Q: What does r²SCAN give for a (210)-oriented surface of tetragonal yttrium thorium nitride YThN₂ (P4/mmm, tetragonal)?
A: The E_vac − E_F is 2.2 eV.

Q: What does r2SCAN+rVV10 give for Cmcm SrSn(010) on C2/c Bi2Se3O10(100), fit 2 (remark: this method failed a lab check: work of separation)?
A: The work of separation is 0.930 J/m^2.

Q: What does r2SCAN+rVV10 with HSE06 band edges give for CuInSe₂ (103) covered by ZnSiAs₂ (100)?
A: The valence-band edge of ZnSiAs₂ above that of CuInSe₂ is -0.0567 eV and the conduction-band edge of ZnSiAs₂ above that of CuInSe₂ is 0.896 eV.

Task: estimate the r2SCAN+rVV10 result for Cu (001) on a polar orthorhombic hafnia-structured ZrO₂ (100) substrate.
Answer: equilibrium interface separation d_eq 1.71 angstrom

Q: What does HSE06 + spin-orbit coupling give for the interface of HgₓZn₁₋ₓTe (x = 0.1875) with CdSe, coherently strained to (001)-oriented GaSb?
A: The conduction-band edge of CdSe above that of Hg₀.₁₈₇₅Zn₀.₈₁₂₅Te is -0.950 eV, the valence-band edge of Hg₀.₁₈₇₅Zn₀.₈₁₂₅Te above that of CdSe is 0.891 eV, the computed E_g(Hg₀.₁₈₇₅Zn₀.₈₁₂₅Te) is 1.45 eV and the computed E_g(CdSe) is 1.39 eV.

Task: estimate the r²SCAN result for Mn3Ru on amorphous HfSiO4 (remark: a learned potential made the glass).
Answer: workfunction of the detached gate metal 4.30 eV and work of separation with slabs frozen at the interface geometry 1.46 J/m^2

Q: What does r2SCAN+rVV10 with HSE06 band edges give for rhombohedral Al₂O₃ (011̄2) covered by CdAs₂O₆ (101̄0)?
A: The valence-band edge of CdAs₂O₆ above that of Al₂O₃ is -0.297 eV and the conduction-band edge of CdAs₂O₆ above that of Al₂O₃ is -4.27 eV.

Task: estimate the r2SCAN+rVV10 result for Pm-3n V3Si(100) on Pm-3n Cr3Si(100).
Answer: work of separation 6.94 J/m^2, shortest nearest-neighbour distance across the interface 2.34 angstrom and ΔΦ (V₃Si relative to Cr₃Si) 0.0946 eV